Calculations on single Na atom on freestanding pristine monolayer 1T-PtSe2 with RPBE on r2SCAN+rVV10 geometries (remark: the same calculation in r2SCAN+rVV10 missed its lab check) yield a binding strength at the deepest site, measured from the isolated atom (positive if bound) of 1.22 eV and an energy at the top of the pass-through barrier, relative to the atom far from the sheet of 2.53 eV.
Calculations on ScPdZn (space group Cmcm) (r2SCAN-optimized geometry with lattice parameters a < c < b) with DFT (r2SCAN) yield a (ρ₀λ)_a, constant mean free path of 10.3 ×10⁻¹⁶ Ω m², a product of bulk resistivity and electron mean free path for current along b, with constant mean free path of 13.3 ×10⁻¹⁶ Ω m², a ρ₀λ product along c (constant mean free path approximation) of 14.1 ×10⁻¹⁶ Ω m² and a ρ·λ (constant-MFP model, with ρ taken as 3/Tr σ) of 12.4 ×10⁻¹⁶ Ω m².
With rev-vdW-DF2, we obtain for aluminum ad-atom on a single freestanding sheet of 2H-phase MoTe2 (remark: a carrier spreads over the cell; not checked against measurements) a binding energy of the free neutral atom to the sheet (positive if bound) of 1.39 eV.
Calculations on a free-standing 0.63 nm thick (100) film of Mo (molybdenum) (space group Im-3m) (slab of 4 atomic layers, ordered Cl adlayer (10.1 atoms/nm²) on the top surface, 300 K, transport along [011]) with PBEsol on rescaled r2SCAN geometries (remark: not checked against measurements; the adsorbed atoms are so close that they probably repel and overlap) yield a ballistic-limit G/W (chemical potential shift Δμ = -0.2 eV) of 7.87 G₀/nm, a ballistic-limit G/W (chemical potential shift Δμ = -0.1 eV) of 6.50 G₀/nm, a ballistic-limit G/W (chemical potential shift Δμ = +0.1 eV) of 7.05 G₀/nm and a ballistic-limit G/W (chemical potential shift Δμ = +0.2 eV) of 7.71 G₀/nm.